Relaxed structures from a DFT study of the gas-phase ligand exchange Rh(C2H4)2(acac) + SiH2Cl2 → Rh(C2H4)2Cl + SiH2ClOC(CH3)(CHC(CH3)(O)); acac: acetylacetonate

They can include metastable forms and fragments. Learned potentials proposed many of the starting structures.

The products' complex (9 C, 2 Cl, 17 H, 2 O, 1 Rh and 1 Si atoms, singlet), relaxed in ωB97X-D3(BJ):
32
pbc="F F F"
Rh 0.328 -0.196 -2.095
C 1.787 -1.398 -3
H 1.684 -1.428 -4.088
H 2.752 -1.042 -2.628
C 0.974 -2.196 -2.184
H 1.324 -2.476 -1.186
H 0.232 -2.866 -2.63
C -1.446 -0.791 -3.071
H -2.269 -0.297 -2.544
H -1.539 -1.878 -3.156
C -0.651 -0.073 -3.97
H -0.85 0.986 -4.166
H -0.11 -0.593 -4.765
C 0.7 1.902 4.606
H -0.003 2.604 5.079
H 1.642 2.447 4.432
H 0.889 1.05 5.271
C 0.151 1.474 3.279
O -0.229 2.41 2.5
C 0.043 0.115 2.926
H 0.398 -0.656 3.606
C -0.602 -0.246 1.755
C -0.888 -1.661 1.379
H -1.973 -1.782 1.235
H -0.399 -1.848 0.41
H -0.525 -2.37 2.132
O -1.059 0.63 0.902
Cl -0.821 1.902 -1.552
Si -0.527 2.251 0.682
H 0.831 2.728 0.421
H -1.657 3.191 0.718
Cl 1.815 0.108 -0.297
